r²SCAN gives InN8ScY6 in C2/m (under biaxial strain of +1% in the (001) plane) a lattice parameter a of 22.46 Å, a lattice constant b of 3.450 Å, a lattice constant c of 5.895 Å, a mass density of 5.879 g/cm^3, a mean nearest-neighbour distance of 2.399 Å and a shortest Sc–X distance (X in the first shell) of 2.343 Å.
r²SCAN gives AlCa4CdPt4 in Pmmm a lattice parameter a of 4.293 Å, a lattice constant b of 5.800 Å, a lattice constant c of 8.789 Å, a mass density of 8.196 g/cm^3 and a mean nearest-neighbour distance of 2.791 Å.
HSE predicts that CuInSiTe4 in I-4 has a lattice parameter a of 6.281 Å, a lattice constant c of 11.30 Å, a mass density of 5.341 g/cm^3 and a mean nearest-neighbour distance of 2.575 Å.
r²SCAN gives Mo2NbSi2V3 in Pmm2 a lattice parameter a of 4.790 Å, a lattice constant b of 4.894 Å, a lattice constant c of 4.790 Å, a mass density of 7.303 g/cm^3, a mean nearest-neighbour distance of 2.467 Å and a shortest Mo–X distance (X in the first shell) of 2.434 Å.
r²SCAN gives AlPd6Ta in P4/mmm (-1% [001] uniaxial strain) a lattice parameter a of 3.924 Å, a lattice constant c of 7.719 Å, a mass density of 11.82 g/cm^3, a mean nearest-neighbour distance of 2.748 Å, a shortest Ta–X distance (X in the first shell) of 2.745 Å and a largest Ta–ligand distance in the first coordination shell of 2.775 Å.
r²SCAN predicts that AgZn5 in P-62m has a lattice parameter a of 4.824 Å, a lattice constant c of 4.319 Å, a mass density of 8.294 g/cm^3, a mean nearest-neighbour distance of 2.684 Å and a smallest separation between any silver atom and another atom of 2.731 Å.
r²SCAN predicts that MgPdY in P-62m has a lattice parameter a of 7.431 Å, a lattice constant c of 4.071 Å, a mass density of 5.620 g/cm^3, a mean nearest-neighbour distance of 2.858 Å and a smallest separation between any palladium atom and another atom of 2.723 Å.
rev-vdW-DF2 gives Se8SnVW2 in P3m1 a lattice parameter a of 3.491 Å, a lattice constant c of 24.93 Å, a mass density of 7.378 g/cm^3 and a mean nearest-neighbour distance of 2.583 Å.